In2SSeTe in Cm / PBEsol / elastic Debye temperature 159.9 K
orthorhombic MgCuZn2O4 in Pmm2, no. 25 / rVV10 / elastic Debye temperature 323.4 K
Ti2NiAu in P4mm / HSEsol / elastic Debye temperature 365.4 K
CaAl2C2 in P-3m1 / LDA / elastic Debye temperature 872.8 K
monoclinic Sn5Se7 in C2/m, no. 12 / PBEsol / elastic Debye temperature 190.1 K
AgBi3Se6 in P-1 / PBEsol / elastic Debye temperature 143.9 K
trigonal BeZn5S4Te2 in P3m1, no. 156 / PBEsol / elastic Debye temperature 319.4 K
tetragonal Hf2MoIn in P4/mmm, no. 123 / WC / elastic Debye temperature 267.9 K
orthorhombic KAuSe in Cmcm, no. 63 / PBEsol / elastic Debye temperature 119.0 K
monoclinic Rb2KTlCl4 in P2/m, no. 10 / PBEsol / elastic Debye temperature 162.9 K
rhombohedral ZnAlSbTe in R3m, no. 160 / PBEsol / elastic Debye temperature 250.4 K
rhombohedral Na3AuC4N4 in R3c, no. 161 / HSE06 / elastic Debye temperature 168.6 K
InNbO4 in C2/m / PET-OMAD-S (machine-learned potential) / elastic Debye temperature 387.9 K
SrZrP2O8 in P-3 / PBEsol / elastic Debye temperature 459.7 K
tetragonal La2AgCu in P4/mmm, no. 123 / PBEsol / elastic Debye temperature 175.9 K
orthorhombic IrGe2 in Pnnm, no. 58 / HSE12s / elastic Debye temperature 355.3 K